First-principles data

According to DFT-PBEsol, a substitutional Mo impurity at the Nb site (6-fold site) in Dion–Jacobson layered perovskite CsSr2Nb3O10 (1-in-6 replacement) has a substitution energy of 2.40 eV.